{"formula": "Mg3CdO4", "sg": "Cmmm", "xc": "r2SCAN shifted to the HSE06 gap", "onset of direct absorption at 1 per μm [eV]": 4.61, "calculated onset above band gap [eV]": 0.62, "onset of direct absorption at 10 per μm [eV]": 5.14, "direct absorption at 589 nm [per μm]": 0.00, "efficiency of an ideal solar cell 0.5 μm thick by direct absorption [%]": 0.0}
{"formula": "UGa2", "sg": "P6/mmm", "measured": "density 10.3 g/cm³ (AlB2 type, 298 K, X-ray density, X-ray diffraction)", "xc": "r²SCAN", "density [g/cm³]": 9.82}
{"formula": "BaRhGe2", "sg": "Cmcm, #63", "xc": "r²SCAN", "remark": "metallic, and in good metals electrons carry most of the heat", "bulk over shear modulus": 2.48, "longitudinal sound speed [km/s]": 4.13, "transverse sound speed [km/s]": 2.11, "mean sound speed [km/s]": 2.37, "Debye temperature [K]": 249, "minimum lattice thermal conductivity [W/(m K)]": 0.58}
{"formula": "Ba3Sr4Ca", "sg": "Immm, #71", "xc": "r²SCAN", "volume [Å³ per atom]": 59.5}